Calculated properties

tetragonal yttrium dicarbide (I4/mmm), external pressure of 12 GPa by PBEsol -> density of states within about 0.2 eV of the Fermi energy 0.236 states/eV per atom, Fermi velocity averaged over the Fermi surface 9.994 10⁵ m/s, isotropically averaged Drude plasma energy 7.463 eV, in-plane Drude plasma frequency 7.035 eV, c-axis Drude plasma frequency 8.252 eV, orientation-averaged ρλ product 9.565 10⁻¹⁶ Ω m²
wurtzite magnesium telluride by HSE06@PBE -> calculated band gap 3.3 eV [observed: band gap 3.49 eV (β, wurtzite, direct)]
ordered Mg0.5Cd0.5S (P3m1), uniaxially strained by -1.5% along [0001] by PBEsol -> softest optical mode frequency at q = 0 (negative if unstable) 59.46 cm^-1, orientation-averaged phonon thermal conductivity at 300 K 11.57 W/mK, lattice thermal conductivity perpendicular to the c axis at 300 K 12.89 W/mK, κL along the c axis at 300 K 8.924 W/mK, mean phonon thermal conductivity κph at 300 K, excluding phonon-isotope scattering 11.96 W/mK
ordered Ga0.5Al0.5N (R3m), under biaxial strain of +1.6% in the (0001) plane by rev-vdW-DF2 -> atomic volume 11 Å³/atom
AlNb2Ti (P4/mmm) by r2SCAN -> calculated band gap 0.0 eV
zinc-blende boron phosphide, +2.4% uniaxial deformation along [001], cell otherwise fixed by PBE0@PBE -> calculated band gap 2.4 eV [observed: unstrained BP (zinc blende, F-43m): band gap 2.0 eV]
Mg2Si (Fm-3m), +1.6% uniaxial strain along [111] by B3LYP -> calculated band gap 1.1 eV [observed: unstrained Mg2Si (Fm-3m): band gap 0.8 eV (approximate value)]
half-Heusler ScNiSb (F-43m), +1.2% uniaxial strain along [001] by PBEsol -> atomic volume 18 Å³/atom